DFT results

formula & case & method & remark & isotropic hyperfine interaction with the indium-115 nucleus [MHz] & smallest-magnitude eigenvalue of the In-115 hyperfine matrix [MHz] & intermediate-magnitude principal value of the ¹¹⁵In hyperfine tensor [MHz] & largest-magnitude principal value of the ¹¹⁵In hyperfine tensor [MHz] \\
\hline
low-density a-InGaZnO$_{4}$ (ρ = 5.53 g/cm³) & In atom (neighbours O at 2.10, 2.17 and 2.28 Å; nearest metal Zn at 3.33 Å; 2.19 Å from the defect) with the most spin in its sphere at an O vacancy holding one H (charge 0; as H on metal; the missing O was bonded to 2 In and 1 Zn; nearest metals Zn at 1.9 Å, In at 2.2 Å, In at 2.2 Å, In at 3.2 Å and Zn at 3.2 Å) & LAK on r2SCAN geometries & not checked against measurements; a learned potential made the glass; it may ionize in a larger cell; the isotropic part lacks core polarization; this form is never the stable one in HSE06 & 9100 & 9015 & 9017 & 9267 \\